Calculated properties

Q: What does r2SCAN with half a core hole give for an O atom (neighbours Zn at 1.86 Å (which has 3 O), Ga at 1.87 Å (4 O), Zn at 1.92 Å (4 O)) in amorphous Ga-Zn-O with Ga:Zn = 1:1 (non-defective cell, melt-quench realization 5, spectrum broadened by 1 eV, photon energies calibrated using the experimental ZnO peak) (remark: not checked against measurements; a learned potential made the glass)?
A: The X-ray absorption cross-section σ at O K-edge peak 1 of 4 is 0.91 Mb, the cross section at the 2nd of 4 maxima in the O K-edge NEXAFS is 0.84 Mb, the O K-edge XANES intensity at the top of peak 3 of 4 (as a cross section) is 0.69 Mb and the O K-edge XAS peak cross-section (peak 4 of 4) is 0.60 Mb.

Task: estimate the r2SCAN with a full core hole result for an O atom (neighbours Zn at 1.91 Å (which has 4 O), Zn at 1.93 Å (4 O), In at 2.02 Å (5 O)) in amorphous In-Zn-O with In:Zn = 1:5 (non-defective cell, melt-quench realization 6, spectrum broadened by 1 eV, photon energies calibrated using the experimental ZnO peak) (remark: not checked against measurements; a learned potential made the glass).
Answer: X-ray absorption cross-section σ at O K-edge peak 1 of 4 0.75 Mb, cross section at the 2nd of 4 maxima in the O K-edge NEXAFS 0.77 Mb, O K-edge XANES intensity at the top of peak 3 of 4 (as a cross section) 0.68 Mb and O K-edge XAS peak cross-section (peak 4 of 4) 0.42 Mb

Task: estimate the r2SCAN with a full core hole result for an O atom (of a hydroxyl; neighbours In at 2.17 Å (which has 6 O), In at 2.25 Å (6 O), In at 2.25 Å (5 O); H at 0.987 Å; 0.99 Å from the defect) at interstitial H (charge +1; as a hydroxyl; nearest metals In at 2.6 Å, In at 2.7 Å, In at 2.7 Å, In at 2.8 Å and In at 2.8 Å) in amorphous In-Zn-O with In:Zn = 5:1 (1 eV broadening applied, energy calibrant: measured ZnO peak) (remark: not checked against measurements; a learned potential made the glass).
Answer: X-ray absorption cross-section σ at O K-edge peak 1 of 2 1.22 Mb and cross section at the 2nd of 2 maxima in the O K-edge NEXAFS 1.30 Mb

Q: What does r2SCAN with a full core hole give for an O atom (neighbours Ga at 1.82 Å (which has 4 O), In at 2.04 Å (5 O), In at 2.19 Å (6 O)) in amorphous In-Ga-O with In:Ga = 2:1 (non-defective cell, melt-quench realization 4, spectrum broadened by 1 eV, photon energies calibrated using the experimental ZnO peak) (remark: not checked against measurements; a learned potential made the glass)?
A: The X-ray absorption cross-section σ at O K-edge peak 1 of 4 is 1.08 Mb, the cross section at the 2nd of 4 maxima in the O K-edge NEXAFS is 0.86 Mb, the O K-edge XANES intensity at the top of peak 3 of 4 (as a cross section) is 0.77 Mb and the O K-edge XAS peak cross-section (peak 4 of 4) is 0.33 Mb.

Q: What does r2SCAN with half a core hole give for an O atom (neighbours Ga at 1.79 Å (which has 4 O), Ga at 1.80 Å (4 O)) in amorphous multicomponent oxide with In, Ga and Zn cations in a mole ratio of 1:1:2 (non-defective cell, melt-quench realization 7, spectrum broadened by 1 eV, photon energies calibrated using the experimental ZnO peak) (remark: not checked against measurements; a learned potential made the glass)?
A: The X-ray absorption cross-section σ at O K-edge peak 1 of 2 is 1.11 Mb and the cross section at the 2nd of 2 maxima in the O K-edge NEXAFS is 0.77 Mb.

Q: What does r2SCAN with a full core hole give for an O atom (neighbours Ga at 1.84 Å (which has 5 O), Ga at 1.88 Å (4 O), Zn at 1.96 Å (4 O)) in amorphous Ga-Zn oxide (Ga:Zn = 2:1) (defect-free, quenched sample 7, 1 eV broadening, energy scale calibrated to ZnO's measured peak) (remark: not checked against measurements; a learned potential made the glass)?
A: The X-ray absorption cross-section σ at O K-edge peak 1 of 4 is 1.04 Mb, the cross section at the 2nd of 4 maxima in the O K-edge NEXAFS is 0.97 Mb, the O K-edge XANES intensity at the top of peak 3 of 4 (as a cross section) is 0.59 Mb and the O K-edge XAS peak cross-section (peak 4 of 4) is 0.36 Mb.

Task: estimate the LAK with a full core hole on r2SCAN geometries result for an O atom (neighbours Zn at 1.88 Å (which has 3 O), In at 2.16 Å (5 O), In at 2.23 Å (6 O), In at 2.51 Å (6 O); 2.62 Å from the defect) at an O vacancy (charge +2; the missing O was bonded to 2 In and 2 Zn; nearest metals In at 2.2 Å, Zn at 2.3 Å, Zn at 2.4 Å, In at 2.6 Å and Zn at 3.4 Å) in amorphous In-Zn oxide (In:Zn = 1:2) (1 eV broadening, energy scale calibrated to ZnO's measured peak) (remark: not checked against measurements; a learned potential made the glass; includes a lasting rearrangement of the glass).
Answer: X-ray absorption cross-section σ at O K-edge peak 1 of 4 0.86 Mb, cross section at the 2nd of 4 maxima in the O K-edge NEXAFS 0.66 Mb, O K-edge XANES intensity at the top of peak 3 of 4 (as a cross section) 0.64 Mb and O K-edge XAS peak cross-section (peak 4 of 4) 0.43 Mb

Task: estimate the r2SCAN with a full core hole result for an O atom (neighbours Ga at 1.86 Å (which has 4 O), Zn at 1.97 Å (4 O), Zn at 2.01 Å (4 O), Zn at 2.34 Å (4 O); 1.54 Å from the defect) at an O vacancy (charge +2; the missing O was bonded to 2 Ga and 2 Zn; nearest metals Zn at 1.6 Å, Zn at 2.1 Å, Ga at 2.4 Å, Ga at 2.9 Å and Zn at 3.1 Å) in amorphous Ga-Zn oxide (Ga:Zn = 1:2) (1 eV broadening, energy scale calibrated to ZnO's measured peak) (remark: not checked against measurements; a learned potential made the glass; includes a lasting rearrangement of the glass).
Answer: X-ray absorption cross-section σ at O K-edge peak 1 of 3 1.37 Mb, cross section at the 2nd of 3 maxima in the O K-edge NEXAFS 0.77 Mb and O K-edge XANES intensity at the top of peak 3 of 3 (as a cross section) 0.52 Mb